Computed values

At the r2SCAN+rVV10 level, SnP2Se3S3 [R3] shows a u_rms of S along c at 298 K of 0.131 Å and a u_rms,⊥c(S, 298 K) of 0.114 Å. According to r2SCAN meta-GGA, CePt2Zn [P63/mmc] has a principal component of the electric field gradient at the platinum site of 5.36 ×10²¹ V/m² and a Pt-site field-gradient asymmetry parameter of 0.00. At the r2SCAN meta-GGA level, LaCeCd2As2O2 [P4mm] shows a theoretical band-gap energy of 0.58 eV. According to r2SCAN+rVV10, TlGdS2 [R-3m] has a vibrational contribution to the free energy at 200 K of -7 meV per atom.